First-principles data

Within r²SCAN+rVV10, wz-ZnO with a cation-site Mg concentration of 25% (cell relaxed to zero stress, single Zn36Mg12O48 SQS, all units switched together via the layered hexagonal phase) (remark: not checked against measurements) is found to have a switching barrier of 63.9 meV per formula unit and an energy of the reversed state relative to the start, with the dopants left in place of 0.0 meV per formula unit. Within r²SCAN+rVV10, a Cl atom (bonded to 3 Ru of the surface) of reacted Cl2 (split into 2 × Cl (on Ru)) on H-covered Ru(0001) (θ = 1 ML, fcc sites) (0.99 nm⁻² coverage) (remark: other products may be lower) is found to have a shortest bond length Cl-Ru (to the surface) of 2.45 Å, a longest bond length Cl-Ru (to the surface) of 2.46 Å and a height above the adsorbate-free surface's top heavy atom of 1.9 Å. Within r²SCAN, vacancy-compensated antipolar Pbca-ZrO2 (3.12 cation% Gd, 3.12 cation% Ga, 1.56% of O sites vacant) (cell and ions relaxed to zero stress, single Zr30GdGaO63 SQS cell) (remark: not checked against measurements) is found to have a shortest edge of the pseudocubic cell of 5.056 Å, a middle edge of the pseudocubic cell of 5.113 Å and a longest edge of the pseudocubic cell of 5.267 Å. Within HSE06 (relaxed in HSE06), N occupying the oxygen site in amorphous 4:1:1 In-Ga-Zn oxide (O site, pre-defect bonds to In of 2.08/2.12/2.13 Å, E_F = E_C, vs. ½N2 and ½O2) (remark: a learned potential made the glass; not checked against measurements, and a related check on crystals missed; one site in one model) is found to have a formation energy (charge 0) of 4.40 eV and a formation energy (charge -1) of 4.84 eV. Within transition-state theory on rev-vdW-DF2//r²SCAN+rVV10, tetrakis(dimethylamido)hafnium adsorbed on a full inhibitor layer of butanethiol (bound by BuSH + OH* → C4H9S* + H2O; 4.1 per nm²), less one molecule per cell, on a-MoO3 with 4.1 OH/nm² (Mo native oxide model) (in-plane cell area 1.46 nm²) (remark: not checked against measurements; one patch of a glass that a learned potential made; with estimated vibrations) is found to have a Arrhenius activation energy of molecular desorption (250 °C) of 0.76 eV, a log10 of the rate constant of molecular desorption in s⁻¹ (150 °C) of 10.0, a log10 of the rate constant of molecular desorption in s⁻¹ (250 °C) of 11.8 and a log10 of the rate constant of molecular desorption in s⁻¹ (350 °C) of 12.9. the transition-state structure for vapor-phase formation of Si(OH)(OSiH3)3 and CH3CH2OCH3 from CH3CH2OH and Si(OCH3)(OSiH3)3 (singlet path; second reactant: a molecular model of a methoxy group; surface modeled: silica) was studied in ωB97X-D3(BJ), where its H-O distance (breaking bond) equals 1.01 Å, its H-O Mayer bond order (breaking bond) equals 0.83, its C-O distance (breaking bond) equals 2.11 Å, its C-O Mayer bond order (breaking bond) equals 0.36, its H-O distance (forming bond) equals 1.50 Å and its H-O Mayer bond order (forming bond) equals 0.16. A substitutional C dopant neighboring a substitutional Sb dopant in diamond cubic Si (Fd-3m, No. 227) (charge -1, atom: C with 3 Si at 1.87 to 1.89 Å, part of the defect) was studied in HSE06 ΔSCF on r²SCAN geometries (remark: such values missed their lab check; one k-point can split like atoms by about 0.3 eV), where its core-level C 1s binding-energy shift (relative to C on Si's site at charge 0) equals -2.24 eV. NH2⁻ formation from InCl2(NH2) by gas-phase DEA with loss of neutral InCl2 was studied in B2GP-PLYP-D3(BJ)//ωB97X-D3(BJ) (remark: not checked against measurements), where its thermochemical threshold energy at 0 K equals 2.23 eV. gaseous SiCl2(OEt) (name: dichloro(ethoxo)silicon) was studied in ωB97X-D3(BJ), where its Hirshfeld spin population on the ethoxo ligand equals 0.11. Within r²SCAN, an O atom (bonded to 2 In and 2 Ga; to 1 In and 2 Ga without the defect; 3.62 Å from the defect) at an O vacancy (charge +2; the missing O was bonded to 2 In and 1 Ga; nearest metals In at 2.1 Å, Ga at 2.5 Å, In at 2.6 Å, In at 3.2 Å and In at 3.3 Å) in amorphous oxide of In and Ga in the atomic ratio 1:1 (remark: such values missed their lab check; a learned potential made the glass; includes a lasting rearrangement of the glass; the sign means little, as η is near 1) is found to have a quadrupole coupling C_Q of ¹⁷O of 2.10 MHz and a field-gradient asymmetry η of 0.94. an O vacancy near the interface of amorphous ZrO2 on amorphous Al2O3 (0.1 Å into the amorphous Al2O3 from interface 1, at a site bonded to 1 Al + 2 Zr) was studied in r²SCAN (remark: one site in one model; one charge is only metastable; the glass itself may hold the carrier; the defect moves or rebonds away from this site; the same calculation in HSE06 missed its lab check), where its transition level above valence band of amorphous ZrO2 (+1/-1) equals 4.21 eV. Within rev-vdW-DF2, the surface reaction CH3N(CH2)CHO_ads → CH3NCHO_ads + CH2_ads over Cu(111) (remark: this method missed its lab check) is found to have an activation barrier from the adsorbed reactant of 1.22 eV. Within r²SCAN, oxygen vacancy in amorphous In–Zn–O (In:Zn = 1:2) (mean of the values at the individual sites) (remark: a learned potential made the glass; probably too shallow; leaves out levels buried in the valence band, so may be too shallow; some of its traps are shallow in r2SCAN, and may ionise in a larger cell) is found to have a filled Kohn-Sham defect level relative to the conduction band minimum (charge 0) of -0.41 eV. A Si atom (bonded to 3 Si at 2.33 to 2.36 Å and 1 Ge at 2.43 Å; 0.9 Å into the Si0.75Ge0.25 from the interface) in a stack of SiO2/Si0.75Ge0.25(110) stack with the Si0.75Ge0.25 coherently strained to silicon was studied in HSE06 ΔSCF (remark: atoms' shifts narrowly missed their lab check; one small model of the interface; the frozen core made Si's shifts 12% too large in test molecules), where its core-level Si 2p binding-energy shift (relative to the mean line inside the Si0.75Ge0.25) equals -0.19 eV. Within r²SCAN, an O atom (bonded to 1 In and 3 Zn; 3.74 Å from the defect) at interstitial H (charge -1; as a hydroxyl; nearest metals Zn at 2.4 Å, Zn at 2.4 Å, Zn at 2.6 Å, In at 2.9 Å and In at 3.0 Å) in amorphous In-Ga-Zn oxide (In:Ga:Zn = 2:1:2) (remark: not checked against measurements; a learned potential made the glass; it may ionize in a larger cell; metals trap two of the electrons, and in HSE06 such forms are almost never as stable as charge +1; includes a lasting rearrangement of the glass; without the cell's charged background, about 0.2 eV higher per unit of positive charge; with the core hole its sign may differ) is found to have an initial-state O 1s binding-energy shift (relative to its element's mean in the defect-free film) of -0.23 eV and an initial-state O 1s binding-energy shift (relative to the same atom without the defect) of -0.05 eV. Within rev-vdW-DF2, a 3-atom Rh cluster on β-Si3N4(10-10) with 4.5 NH2 and 4.5 NH per nm² (unreacted with the surface) (remark: the same calculation in r2SCAN+rVV10 missed its lab check; may include a change of the surface itself; the flat form isn't level) is found to have an energy of the heaped or upright form less the flat-lying form of 0.03 eV.